Computed values

Task: estimate the PBEsol+DMFT result for ZrTiSn2C4 in P3m1.
Answer: computed band gap 1.13 eV

Task: estimate the r²SCAN result for CrTiSi3C5 in P3m1, no. 156 (biaxially strained by +0.5% in the (0001) plane).
Answer: computed band gap 0.37 eV

Q: What does optB86b-vdW give for Rb2H2Te in C2/c, no. 15 (biaxially strained by -0.8% in the (100) plane)?
A: The computed band gap is 2.85 eV.

Task: estimate the PBEsol result for KS in Immm, no. 71 (remark: doubtful: it relaxed to a cell whose proportions differ from the given one's by over 8%).
Answer: computed band gap 1.53 eV

Task: estimate the EV93 result for Cd3ZnSe3Te in Pm, no. 6 (biaxially strained by -1.6% in the (010) plane).
Answer: computed band gap 1.37 eV

Q: What does HSE06 give for Ag2Ga2STe3 in C2, no. 5 (pressure: 1.5 GPa)?
A: The computed band gap is 1.47 eV.

Task: estimate the RS-DDH result for MgCdS2 in Pc, no. 7.
Answer: computed band gap 3.25 eV

Task: estimate the CAM-B3LYP result for LiSrAs in P-6m2.
Answer: computed band gap 3.83 eV

As measured, AuSn2 (Pbca) has a band gap of 0 eV (a metal, no gap).
Q: What does HSE06 give for AuSn2 in Fm-3m?
A: The computed band gap is 0.00 eV.

Q: What does HSE12s give for Ta3In in P4/mmm, no. 123 (uniaxial [001] strain of +0.8%)?
A: The computed band gap is 0.00 eV.

Q: What does HSE03 give for CdTlAs3O6 in R3, no. 146?
A: The computed band gap is 3.35 eV.

Task: estimate the HSE06 result for ScGa2AlN4 in Pmm2.
Answer: computed band gap 3.75 eV

Task: estimate the DD-r2SCANH result for Ga3BP4 in R3m, no. 160 (uniaxial [0001] strain of +2%).
Answer: computed band gap 1.64 eV

Task: estimate the HSE06 result for Rb2NaRhI6 in P-3m1, no. 164.
Answer: computed band gap 2.17 eV

Task: estimate the r2SCAN+rVV10 result for W3Si2Ge4 in C2, no. 5.
Answer: computed band gap 0.00 eV

Q: What does HSE06 give for CaMgZn2Al in I-4m2, no. 119?
A: The computed band gap is 0.00 eV.